First-principles data

* Mg4TiN4 [Cmcm], (101) surface: r²SCAN surface energy 1.7 J/m²
* Al3O6V(0001) [R-3]: r2SCAN+U surface energy 1.5 J/m²
* AsLiSr(101) [Pnma]: r2SCAN+rVV10 surface energy 0.9 J/m²
* LiRu4Ta3(105) [I4/mmm]: r²SCAN surface energy 3.0 J/m²
* AuCu3I4(110) [P-43m]: r2SCAN+rVV10 surface energy 0.2 J/m²
* Ge7Ir2Ru(110) [I4/mmm]: r²SCAN surface energy 1.2 J/m²
* BrCd2I3(010) [Cmc21]: r²SCAN surface energy 0.0 J/m²
* Ta11Pd20Hg8 [Imm2], (001) surface: r2SCAN+rVV10 surface energy 0.5 J/m²